Simulation summary

r²SCAN+D3(BJ) gives v(N)^{0} in GaNV3 (space group Cmcm, #63) (calculated in a cell of 30 atoms) a N(E) within ~0.4 eV of EF of 0.686 states/eV per atom.

optB88-vdW predicts that N3Y4 (space group I4/mmm, #139) has a N(E) within ~0.4 eV of EF of 0.363 states/eV per atom.

PBEsol gives V(Ni)^{0} (next to 4 Co, 2 Cu and 6 Ni) in CoCu3Ni4 (space group P2/m, #10) (calculated in a cell of 32 atoms) a N(E) within ~0.4 eV of EF of 1.245 states/eV per atom, a spin polarization P close to the Fermi level of -47.48 %, a total magnetization of the cell of 12.83 μ_B and a largest on-site spin moment of 1.775 μ_B.

WC predicts that Pd(In)^{0} (next to 1 Al, 5 In and 8 Pd) in ordered PdIn0.75Al0.25 (space group P4/mmm, #123) (calculated in a cell of 32 atoms) has a N(E) within ~0.4 eV of EF of 0.370 states/eV per atom.

r²SCAN+SOC predicts that GaRu3Ti2 (space group P-3m1, #164) has a N(E) within ~0.4 eV of EF of 0.551 states/eV per atom.

HSE06 gives Au(Cu) in Cu4Ga8Y (space group C2/m, #12) (1/8 substitution) a N(E) within ~0.4 eV of EF of 0.243 states/eV per atom.

HISS predicts that In(Zn) (9-fold site) in LaRh2Zn5 (space group Immm, #71) (1/20 substitution) has a N(E) within ~0.4 eV of EF of 0.372 states/eV per atom.

r2SCAN predicts that V(Y)^{0} in RuYZn4 (space group F-43m, #216) (calculated in a cell of 24 atoms) has a N(E) within ~0.4 eV of EF of 0.717 states/eV per atom.

r2SCAN predicts that Fe(Mo) in MoNi5 (space group F-43m, #216) (1/4 substitution) has a N(E) within ~0.4 eV of EF of 0.919 states/eV per atom, a spin polarization P close to the Fermi level of -15.29 %, a total magnetization of the cell of 9.327 μ_B and a largest on-site spin moment of 3.435 μ_B.

r2SCAN gives V(Sn)^{0} (6-fold site) in SSnTe (space group Imma, #74) (calculated in a cell of 36 atoms) a N(E) within ~0.4 eV of EF of 0.186 states/eV per atom.

PBEsol predicts that a neutral Sc vacancy in ScCu6O8 (space group Fm-3m) (60-atom cell) has a N(E) within ~0.4 eV of EF of 0.500 states/eV per atom.

HISS predicts that Ni(Pd) (10-fold site) in CaPd12 (space group P6/mmm, #191) (1/36 substitution) has a N(E) within ~0.4 eV of EF of 0.423 states/eV per atom, a spin polarization P close to the Fermi level of -52.21 % and a largest on-site spin moment of 1.601 μ_B.

r2SCAN gives Fe(Ga)^{0} (next to 5 Fe, 5 Ga and 2 Sc) in Fe5Ga7Sc (space group Imm2, #44) (calculated in a cell of 26 atoms) a N(E) within ~0.4 eV of EF of 0.455 states/eV per atom, a spin polarization P close to the Fermi level of -10.93 %, a total magnetization of the cell of 24.88 μ_B and a largest on-site spin moment of 2.788 μ_B.

HSE06 predicts that V(Ti)^{0} (12-fold site) in ordered Hf0.5Ti1.5Cu (space group P4mm, #99) (calculated in a cell of 24 atoms) has a N(E) within ~0.4 eV of EF of 0.616 states/eV per atom.

LDA gives Cl3I3K2Mn (space group Fmm2, #42) a N(E) within ~0.4 eV of EF of 0.222 states/eV per atom, a spin polarization P close to the Fermi level of 29.08 % and a largest on-site spin moment of 3.026 μ_B.

r2SCAN predicts that v(Ru)^{0} (14-fold site) in Ru3Si2V (space group P4/mmm, #123) (calculated in a cell of 24 atoms) has a N(E) within ~0.4 eV of EF of 0.416 states/eV per atom, a spin polarization P close to the Fermi level of 29.49 %, a total magnetization of the cell of 3.37 μ_B and a largest on-site spin moment of 0.914 μ_B.

PBEsol gives Zr(Nb) in CaNb2Ru3 (space group P4/mmm, #123) (1/8 substitution) a N(E) within ~0.4 eV of EF of 0.511 states/eV per atom.

LDA gives Al(Li) in Li3Mg (space group Pm-3m, #221) (1/24 substitution) a N(E) within ~0.4 eV of EF of 0.408 states/eV per atom.

r²SCAN+D3(BJ) predicts that V(Sr)^{0} in InPd2SiSr (space group P4/nmm, #129) (calculated in a cell of 30 atoms) has a N(E) within ~0.4 eV of EF of 0.483 states/eV per atom.

r2SCAN predicts that C4HfTaW2 (space group P-1, #2) has a N(E) within ~0.4 eV of EF of 0.225 states/eV per atom.

r2SCAN gives O6ScSr2Zr (space group C2/m, #12) a N(E) within ~0.4 eV of EF of 0.861 states/eV per atom.

LDA predicts that MnZn (space group Pm-3m, #221) has a N(E) within ~0.4 eV of EF of 0.641 states/eV per atom, a spin polarization P close to the Fermi level of -50.14 %, a largest on-site spin moment of 2.624 μ_B, an E_MAE (easy axis > 0) of 0.000 meV atom⁻¹, an E_MCA/V (easy axis positive) of 0.000 MJ/m³ and an orbital moment m_orb of the most strongly magnetic element of 0.021 μ_B. In experiments on it, the magnetic anisotropy constant is 0.005 MJ/m³ (β1, CsCl type, 83 K, preliminary value). In experiments on Mn0.50Zn0.50 (alloy, β1, CsCl type, Pm-3m), the ordered moment is 3.4 μB (for Mn, canted, total Mn moment, neutron diffraction).

HSE06 predicts that Ti(Hf)^{0} in ordered Hf0.5Ti0.5Rh3 (space group P4/mmm, #123) (calculated in a cell of 32 atoms) has a N(E) within ~0.4 eV of EF of 0.584 states/eV per atom.

HSE06 gives Hf(Ti) in Co3Ru3TiW (space group P-4m2, #115) (1/4 substitution) a N(E) within ~0.4 eV of EF of 0.647 states/eV per atom.

r2SCAN predicts that V(Sc)^{0} (13-fold site) in Ir2PtSc4 (space group R-3m, #166) (calculated in a cell of 28 atoms) has a N(E) within ~0.4 eV of EF of 0.513 states/eV per atom.

HSE06 predicts that V(Zr)^{0} (site 2 of 2) in InZr3 (space group I4/mmm, #139) (calculated in a cell of 36 atoms) has a N(E) within ~0.4 eV of EF of 0.753 states/eV per atom.

r²SCAN+SOC predicts that Sb(Si) in LiNi2Si (space group Fm-3m, #225) (1/8 substitution) has a N(E) within ~0.4 eV of EF of 0.540 states/eV per atom.

HSE06 predicts that Si substituting for Ge in MnGaGe (space group P4/nmm) (1 in 8) has a N(E) within ~0.4 eV of EF of 0.269 states/eV per atom, a spin polarization P close to the Fermi level of -3.02 %, a total magnetization of the cell of 30.12 μ_B and a largest on-site spin moment of 4.017 μ_B.

MS-PBEl gives D019 Ir3W a N(E) within ~0.4 eV of EF of 0.538 states/eV per atom.

LDA gives Ga8Ni6Zn (space group R-3, #148) a N(E) within ~0.4 eV of EF of 0.319 states/eV per atom.

vdW-DF-cx predicts that Ir4La2SbSn3 (space group C222, #21) has a N(E) within ~0.4 eV of EF of 0.503 states/eV per atom.

MS1 predicts that GaInPd4ScZn (space group Immm, #71) has a N(E) within ~0.4 eV of EF of 0.353 states/eV per atom.